Simulation summary

- niobium gallium carbide (Nb2GaC) (space group P63/mmc, No. 194), (10-10) surface, 13.4 Å thick layer: LDA calculated VBM–CBM gap 0.00 eV
- ordered In0.5Ga0.5S (space group P-3m1, No. 164): PBE+D3(BJ) length of lattice vector a 3.728 Å, unit-cell edge length c 15.85 Å, mass per unit volume 4.329 g/cm3, average nearest-neighbor distance ⟨dNN⟩ 2.445 Å, average spacing between neighboring layers 7.923 Å